Compound; Symmetry; Case; Method; Remark; Result
Ge (germanium); -; complex of a substitutional Si impurity and a substitutional P impurity, at the measured lattice, charge +1, atom: Ge with 1 P at 2.43 Å and 3 Ge at 2.46 to 2.47 Å, 2.4 Å from the defect; PBEsol ΔSCF on r2SCAN geometries; "such values missed their lab check; one k-point can split like atoms by about 0.3 eV; less sure, as charge may have moved towards the hole"; Ge 2p core-electron binding energy shift (ΔCEBE) relative to the pristine lattice 0.55 eV
bare TiN(100); -; "reaction Ru(PhEt)(Et-chd) → Ru(PhEt)* + Et-chd* (Ru(PhEt)(Et-chd) = (1-ethyl-1,4-cyclohexadiene)(ethylbenzene)ruthenium) at a full inhibitor layer of butanal (bound by butanal → C4H7O* + ½ H2; 5.6 per nm²), 1.78 nm² cell, gas at 10 Pa"; transition-state theory on optB88-vdW//r2SCAN+rVV10; "not checked against measurements; from a constrained structure, not a true saddle; its electronic state is in doubt; the final products' energy is unknown; with estimated vibrations"; "log10 of the net rate per site in s⁻¹ at 150 °C, ignoring competing reactions -58.6; log10 of the net rate per site in s⁻¹ at 250 °C, ignoring competing reactions -47.7; log10 of the net rate per site in s⁻¹ at 350 °C, ignoring competing reactions -40.2"
gas-phase dissociative ionization e⁻ + TaCl3(OEt) → TaCl3 + OEt⁺ (rearranged) + 2 e⁻; -; -; B2GP-PLYP-D3(BJ)//ωB97X-D3(BJ); "not checked against measurements; a ground state's spin is unsure"; thermochemical reaction threshold ΔE(0 K) 10.96 eV
(001) face of bare monoclinic HfO2; -; ordered monolayer of the thiol C10H5F17S (R-SH → RS* + H*, R = 1H,1H,2H,2H-perfluorodecyl, H* on a surface anion); optB88-vdW on rev-vdW-DF2 geometries; "not checked against measurements; a small difference, which magnifies errors"; "incremental reaction energy per added molecule (1.90 → 2.53 nm⁻², negative if exothermic) -2.3 eV; incremental reaction energy per added molecule (2.53 → 3.79 nm⁻², negative if exothermic) -2.7 eV"
the reaction SiI* → I* + Si* on Mo(110) precovered with 16.9 Si per nm²; -; 1.12 nm² cell; harmonic transition-state theory on rev-vdW-DF2; "this method missed its lab check on clean surfaces' barriers; the barrier may be too high, as the path starts above the reactants' lowest state; the saddle has no imaginary mode on a rigid slab"; base-10 logarithm of the per-site reverse rate constant in s⁻¹ at 300 °C and unit coverages 10.4
gas-phase dissociative electron attachment e⁻ + Hhfac → CF3C(O)CHC(CF2)OH⁻ + F; -; parent molecule: hexafluoroacetylacetone (enol); PBE0-D3(BJ)//ωB97X-D3(BJ); not checked against measurements; thermochemical reaction threshold ΔE(0 K) 1.97 eV
F⁺ fragment ion production via e⁻ + AsFCl → AsCl + F⁺ + 2e⁻ in the gas phase; -; -; PBE0-D3(BJ)//ωB97X-D3(BJ); not checked against measurements; thermochemical reaction threshold ΔE(0 K) 21.71 eV
gas-phase dissociative electron attachment e⁻ + YCl2(NHMe) → YCl2 + NHMe⁻; -; -; r2SCAN-D4//ωB97X-D3(BJ); not checked against measurements; thermochemical reaction threshold ΔE(0 K) 3.59 eV
ZrSi2 (zirconium disilicide); Cmcm, no. 63; (131) face, outer planes as cut: Zr/Si/Si/Zr at depths of 0.0/0.1/1.9/2.0 Å, axes: 3.7 × 14.8 × 3.7 Å; optB88-vdW//rev-vdW-DF2; not checked against measurements; surface energy per unit area (at mid-range chemical potentials) 2.23 J m⁻²
MeCp adlayer on the Ir(111) surface; -; 1.03 nm² cell; rev-vdW-DF2; "not checked against measurements; a forced packing, past saturation"; ΔEf per adsorbate at 3.9 nm^-2 vs. CH4(g) and H2(g), mean 5.40 eV
the aqueous cleavage of the Ge-O bond of Ge(OH)3-OGe(OH)3 (a cluster model of GeO2) by HF2⁻ with NH4⁺; -; 3 further explicit waters, etchant at 1 mol/L, its parts already together, associative path; ωB97M-V/SMD//B3LYP-D4; this method missed its lab check; "ΔG‡(25 °C, largest rise from reactants or any earlier minimum) 20.7 kJ/mol; decadic logarithm of the Eyring–Polanyi rate per bond in s⁻¹ at 25 °C with the pre-formed etchant complex at 1 mol dm⁻³ 9.2"
gas-phase reaction PtI2 → PtI + I; -; -; ωB97M-V//PBE0-D3(BJ); "not checked against measurements; spin-orbit coupling is treated only roughly; the program warned about an electronic state"; "bond dissociation enthalpy at 298 K 206.2 kJ/mol; Gibbs energy change on reaction at 298 K and 1 bar 166 kJ/mol; Gibbs energy change on reaction at 500 K and 1 bar 136 kJ/mol; Gibbs energy change on reaction at 700 K and 1 bar 106 kJ/mol"
an isolated pair of neutral Ge and As atoms; -; lowest electronic state found, head-on collision, by centre-of-mass energy; scalar-relativistic r2SCAN; not checked against measurements; "apsis of the collision at 1000 eV 0.588 Å; apsis of the collision at 3000 eV 0.4095 Å"
LaNiSi; I41md; r2SCAN structure; HSE06 + Boltzmann transport with a constant mean free path; not checked against measurements; "orbital magnetoresistance with the field perpendicular to the current (three-axis average, field × mean free path = 100 T nm) 1.1 %; orbital magnetoresistance with the field perpendicular to the current (three-axis average, field × mean free path = 1000 T nm) 30 %; longitudinal orbital MR ratio [ρ(B) − ρ(0)]/ρ(0) at Bℓ = 100 T nm, three-axis mean 0.39 %; longitudinal orbital MR ratio [ρ(B) − ρ(0)]/ρ(0) at Bℓ = 1000 T nm, three-axis mean 9.3 %"
amorphous SiO2 with an OH coverage of 4.1 nm⁻²; -; etch step (*O)2SiF(OH) + HCl(g) → (*O)2SiClF + H2O(g) (HCl replacing OH), at a site where one Si atom starts bonded to F at 1.59, O at 1.59, O at 1.61, O at 1.63 Å, 1.45 nm² cell; ωB97M-V//r2SCAN+rVV10 with a CCSD(T) cluster correction; "not checked against measurements; one patch of a glass that a learned potential made; one site of one small amorphous model; the reference surface relaxed to a lower form; the surface is metastable, as it has a lower form"; "E_ads before reaction (negative = bound) -0.30 eV; ΔE_rxn (separated reactants → separated products) 0.33 eV; reaction energy from the separated reactants to the adsorbed products, before desorption -0.19 eV; E_des of the gaseous product 0.52 eV"
aqueous hydrolysis of the Si–O bond in the Hf silicate model cluster Si(OH)3-OHf(OH)3 with the assistance of H3PO4; -; 3 further explicit waters, etchant at 1 mol/L, associative path; ωB97M-V/SMD//B3LYP-D4; "this method missed its lab check; the change with temperature is unreliable; the metal has fewer neighbors than in many solids, so may react far more easily than its film; the metal may hold too few waters; forms with a further bridge, which can be much lower, were left out"; "ΔG‡(80 °C, largest rise from reactants or any earlier minimum) 88.8 kJ/mol; common logarithm of the transition-state theory (TST) rate per bond per second in 1 molar etchant at 80 °C -0.3; ΔG‡(160 °C, largest rise from reactants or any earlier minimum) 92.3 kJ/mol; common logarithm of the transition-state theory (TST) rate per bond per second in 1 molar etchant at 160 °C 1.8"